Simulation summary

PBEsol run on low-cristobalite SiO2(101) (single-silanol coverage: 4.9 nm⁻²), band of the O-C stretch of CH3 bonded to O (the 2nd highest in wavenumber of 3 such; one mode per cell) at the reacting site before the step O-Hf(OMe)3* + H2O → O-Hf(OH)(OMe)2* + MeOH (earlier: Hf(OMe)4 monomer binds at O-H and loses OMe as MeOH), 1.6 nm² cell (remark: such values missed their lab check in r2SCAN+rVV10) finished: harmonic normal-mode frequency = 1104 cm-1